Simulation summary

formula  system  method  remark  result
a-Ga-Zn-O (cation ratio Ga:Zn = 2:1)  O atom (bonded to 2 Ga; to 3 Ga without the defect; 2.19 Å from the defect) at interstitial H (charge -1; as a hydroxyl; nearest metals Ga at 2.4 Å, Ga at 2.6 Å, Ga at 2.9 Å, Zn at 3.0 Å and Ga at 3.1 Å)  DFT (r2SCAN)  such values missed their lab check; a learned potential made the glass; metals trap two of the electrons  ¹⁷O quadrupolar coupling constant C_Q -5.10 MHz; asymmetry parameter of the nuclear quadrupole interaction 0.66
a-In-Ga-O (cation ratio In:Ga = 1:5)  O atom (bonded to 3 Ga; 3.13 Å from the defect) at an O vacancy with two H 4.2 and 7.2 Å away (charge +2; as one H on metal and a hydroxyl; the missing O was bonded to 3 Ga; the metals nearest to the vacant site are Ga at 1.9 Å, Ga at 2.2 Å, Ga at 2.3 Å, Ga at 3.0 Å and Ga at 3.0 Å)  LAK on r2SCAN geometries  such values missed their lab check; a learned potential made the glass  ¹⁷O quadrupolar coupling constant C_Q 4.90 MHz
amorphous phase of In-Ga-Zn-O with 2:1:3 cation stoichiometry  O atom (bonded to 3 In and 1 Ga at 1.88 to 2.29 Å), pristine structure from quench run 5  HSE06 on r2SCAN geometries  such values missed their lab check; a learned potential made the glass; the sign means little, as η is near 1  ¹⁷O quadrupolar coupling constant C_Q -3.41 MHz
amorphous In-Zn oxide (In:Zn = 1:2)  O atom (bonded to 2 In and 2 Zn; 2.80 Å from the defect) at an O vacancy holding two H (charge +2; as one H on metal and a hydroxyl; the missing O was bonded to 1 In and 3 Zn; nearest metals Zn at 1.9 Å, Zn at 2.0 Å, In at 2.2 Å, Zn at 2.2 Å and Zn at 2.8 Å)  LAK on r2SCAN geometries  such values missed their lab check; a learned potential made the glass; the sign means little, as η is near 1  ¹⁷O quadrupolar coupling constant C_Q 2.59 MHz
a-Ga-Zn-O (cation ratio Ga:Zn = 1:1)  O atom (bonded to 1 Ga and 3 Zn; 3.66 Å from the defect) at interstitial H (charge +1; as a hydroxyl; nearest metals Ga at 2.4 Å, Zn at 2.4 Å, Ga at 2.7 Å, Ga at 2.7 Å and Zn at 2.9 Å)  DFT (r2SCAN)  such values missed their lab check; a learned potential made the glass; includes a lasting rearrangement of the glass  ¹⁷O quadrupolar coupling constant C_Q 2.53 MHz; asymmetry parameter of the nuclear quadrupole interaction 0.46
a-Ga-Zn-O (cation ratio Ga:Zn = 5:1)  O atom (bonded to 2 Ga and 1 Zn; 3.65 Å from the defect) at interstitial H (charge -1; as H on metal; nearest metals Zn at 1.7 Å, Ga at 1.7 Å, Ga at 2.6 Å, Ga at 2.6 Å and Ga at 3.3 Å)  HSE06 on r2SCAN geometries  such values missed their lab check; a learned potential made the glass; usually not the lowest form at this charge  ¹⁷O quadrupolar coupling constant C_Q 5.27 MHz
amorphous phase of In-Ga-Zn-O with 2:1:2 cation stoichiometry  O atom (bonded to 3 In and 1 Zn; 3.03 Å from the defect) at interstitial H (charge -1; as a hydroxyl; nearest metals Zn at 2.6 Å, Zn at 2.7 Å, In at 2.7 Å, Ga at 3.0 Å and Zn at 3.2 Å)  DFT (r2SCAN)  such values missed their lab check; a learned potential made the glass; it may ionize in a larger cell; metals trap two of the electrons, and in HSE06 such forms are almost never as stable as charge +1; includes a lasting rearrangement of the glass  ¹⁷O quadrupolar coupling constant C_Q 4.37 MHz; asymmetry parameter of the nuclear quadrupole interaction 0.60
amorphous phase of In-Ga-Zn-O with 1:2:1 cation stoichiometry  O atom (bonded to 1 In, 2 Ga and 1 Zn; 2.70 Å from the defect) at an O vacancy (charge 0; the missing O was bonded to 1 In, 1 Ga and 1 Zn; nearest metals Ga at 1.7 Å, Zn at 1.7 Å, In at 2.9 Å, Ga at 3.1 Å and Ga at 3.2 Å)  LAK on r2SCAN geometries  such values missed their lab check; a learned potential made the glass; includes a lasting rearrangement of the glass  ¹⁷O quadrupolar coupling constant C_Q 2.43 MHz
amorphous phase of In-Ga-Zn-O with 1:1:4 cation stoichiometry  O atom (bonded to 1 Ga and 2 Zn at 1.83 to 1.98 Å), pristine structure from quench run 6  HSE06 on r2SCAN geometries  such values missed their lab check; a learned potential made the glass  ¹⁷O quadrupolar coupling constant C_Q 4.96 MHz
amorphous phase of In-Ga-Zn-O with 10:1:1 cation stoichiometry  O atom (bonded to 3 In at 2.09 to 2.24 Å), pristine structure from quench run 5  DFT (r2SCAN)  such values missed their lab check; a learned potential made the glass  ¹⁷O quadrupolar coupling constant C_Q 3.17 MHz; asymmetry parameter of the nuclear quadrupole interaction 0.61
amorphous In-Ga-Zn oxide (In:Ga:Zn = 3:1:1)  O atom (bonded to 3 In at 2.07 to 2.17 Å), defect-free, quenched sample 8  HSE06 on r2SCAN geometries  such values missed their lab check; a learned potential made the glass  ¹⁷O quadrupolar coupling constant C_Q 4.48 MHz
amorphous phase of In-Ga-Zn-O with 5:1:3 cation stoichiometry  O atom (bonded to 1 In, 1 Ga and 2 Zn; 2.60 Å from the defect) at an O vacancy holding two H (charge 0; as two H on metals; the missing O was bonded to 2 In and 2 Zn; nearest metals In at 2.1 Å, Zn at 2.3 Å, In at 2.4 Å, Zn at 2.6 Å and Zn at 3.7 Å)  LAK on r2SCAN geometries  such values missed their lab check; a learned potential made the glass  ¹⁷O quadrupolar coupling constant C_Q -1.36 MHz
a-In-Ga-O (cation ratio In:Ga = 1:2)  O atom (of a hydroxyl; neighbours In at 2.22 Å (which has 6 O), In at 2.24 Å (7 O), In at 2.35 Å (6 O); H at 0.984 Å; 0.98 Å from the defect) at interstitial H (charge +1; as a hydroxyl; nearest metals Ga at 2.4 Å, In at 2.6 Å, In at 2.7 Å, In at 2.9 Å and Ga at 3.1 Å)  DFT (r2SCAN)  such values missed their lab check; a learned potential made the glass  ¹⁷O quadrupolar coupling constant C_Q -5.35 MHz; asymmetry parameter of the nuclear quadrupole interaction 0.57
amorphous-phase Ga2O3  O atom (bonded to 3 Ga; 3.90 Å from the defect) at an O vacancy (charge +2; the missing O was bonded to 4 Ga; nearest metals Ga at 2.1 Å, Ga at 2.1 Å, Ga at 2.3 Å, Ga at 2.4 Å and Ga at 3.1 Å)  DFT (r2SCAN)  such values missed their lab check; a learned potential made the glass  ¹⁷O quadrupolar coupling constant C_Q 5.79 MHz; asymmetry parameter of the nuclear quadrupole interaction 0.62
amorphous phase of In-Ga-Zn-O with 2:3:1 cation stoichiometry  O atom (neighbours Ga at 1.83 Å (which has 4 O), Ga at 1.91 Å (5 O), Zn at 1.91 Å (4 O); 1.79 Å from the defect) at an O vacancy (charge +2; the missing O was bonded to 1 In, 1 Ga and 1 Zn; nearest metals Zn at 1.7 Å, Ga at 1.9 Å, In at 2.3 Å, Ga at 3.5 Å and Ga at 3.8 Å)  HSE06 on r2SCAN geometries  such values missed their lab check; a learned potential made the glass  ¹⁷O quadrupolar coupling constant C_Q 5.25 MHz; asymmetry parameter of the nuclear quadrupole interaction 0.49
amorphous phase of In-Ga-Zn-O with 1:1:2 cation stoichiometry  O atom (bonded to 1 Ga and 2 Zn; 3.16 Å from the defect) at an O vacancy with one H 2.1 Å away (charge -1; as H on metal; the missing O was bonded to 1 Ga and 3 Zn; the metals nearest to the vacant site are Ga at 1.5 Å, Zn at 1.7 Å, Zn at 1.8 Å, Zn at 2.0 Å and Zn at 3.3 Å)  LAK on r2SCAN geometries  such values missed their lab check; a learned potential made the glass; it may ionize in a larger cell; metals trap two of the electrons, and in HSE06 such forms are almost never as stable as charge +1  ¹⁷O quadrupolar coupling constant C_Q 5.19 MHz
a-Ga-Zn-O (cation ratio Ga:Zn = 1:5)  O atom (bonded to 4 Zn; 3.73 Å from the defect) at an O vacancy holding one H (charge +1; as H on metal; the missing O was bonded to 2 Ga and 1 Zn; nearest metals Ga at 1.9 Å, Ga at 2.0 Å, Zn at 2.6 Å, Zn at 3.0 Å and Zn at 3.4 Å)  HSE06 on r2SCAN geometries  such values missed their lab check; a learned potential made the glass; the sign means little, as η is near 1  ¹⁷O quadrupolar coupling constant C_Q 2.69 MHz
amorphous phase of In-Ga-Zn-O with 4:1:1 cation stoichiometry  O atom (bonded to 2 In, 1 Ga and 1 Zn; 3.11 Å from the defect) at interstitial H (charge -1; as H on metal; nearest metals Zn at 1.6 Å, In at 2.4 Å, Ga at 2.9 Å, In at 3.0 Å and In at 3.0 Å)  DFT (r2SCAN)  such values missed their lab check; a learned potential made the glass; usually not the lowest form at this charge  ¹⁷O quadrupolar coupling constant C_Q 2.57 MHz; asymmetry parameter of the nuclear quadrupole interaction 0.62
amorphous phase of In-Ga-Zn-O with 3:2:1 cation stoichiometry  O atom (bonded to 2 In, 1 Ga and 1 Zn; to 1 In, 1 Ga and 1 Zn without the defect; 2.92 Å from the defect) at an O vacancy holding two H (charge 0; as two H on metals; the missing O was bonded to 1 In, 1 Ga and 1 Zn; nearest metals Ga at 1.8 Å, Zn at 1.9 Å, In at 2.2 Å, Ga at 3.2 Å and Ga at 3.5 Å)  LAK on r2SCAN geometries  such values missed their lab check; a learned potential made the glass; the sign means little, as η is near 1  ¹⁷O quadrupolar coupling constant C_Q 3.29 MHz
amorphous In-Zn oxide (In:Zn = 1:1)  O atom (bonded to 1 In and 2 Zn at 1.92 to 2.04 Å), defect-free, quenched sample 7  HSE06 on r2SCAN geometries  such values missed their lab check; a learned potential made the glass  ¹⁷O quadrupolar coupling constant C_Q 6.52 MHz
a-In-Zn-O (cation ratio In:Zn = 1:5)  O atom (bonded to 1 In and 3 Zn; 1.69 Å from the defect) at interstitial H (charge +1; as a hydroxyl; nearest metals Zn at 2.4 Å, Zn at 2.4 Å, Zn at 2.5 Å, Zn at 2.6 Å and Zn at 2.7 Å)  DFT (r2SCAN)  such values missed their lab check; a learned potential made the glass; includes a lasting rearrangement of the glass  ¹⁷O quadrupolar coupling constant C_Q 0.80 MHz; asymmetry parameter of the nuclear quadrupole interaction 0.34
amorphous In2O3  O atom (bonded to 4 In; 3.22 Å from the defect) at an O vacancy (charge +2; the missing O was bonded to 3 In; nearest metals In at 2.0 Å, In at 2.1 Å, In at 2.2 Å, In at 3.4 Å and In at 3.6 Å)  HSE06 on r2SCAN geometries  such values missed their lab check; a learned potential made the glass; the sign means little, as η is near 1  ¹⁷O quadrupolar coupling constant C_Q -2.88 MHz
a-In-Zn-O (cation ratio In:Zn = 1:3)  O atom (bonded to 4 Zn; 2.88 Å from the defect) at interstitial H (charge -1; as a hydroxyl; nearest metals Zn at 2.3 Å, Zn at 2.5 Å, Zn at 2.7 Å, In at 2.7 Å and In at 2.7 Å)  HSE06 on r2SCAN geometries  such values missed their lab check; a learned potential made the glass; it may ionize in a larger cell; metals trap two of the electrons, and in HSE06 such forms are almost never as stable as charge +1  ¹⁷O quadrupolar coupling constant C_Q 2.61 MHz
a-In-Ga-O (cation ratio In:Ga = 1:1)  O atom (neighbours Ga at 1.83 Å (which has 4 O), Ga at 1.92 Å (4 O), Ga at 1.96 Å (3 O); 3.3 Å from the defect) at an O vacancy (charge 0; the missing O was bonded to 3 In and 1 Ga; nearest metals Ga at 1.6 Å, In at 2.1 Å, In at 2.6 Å, In at 2.6 Å and Ga at 3.6 Å)  HSE06 on r2SCAN geometries  such values missed their lab check; a learned potential made the glass  ¹⁷O quadrupolar coupling constant C_Q 7.02 MHz; asymmetry parameter of the nuclear quadrupole interaction 0.19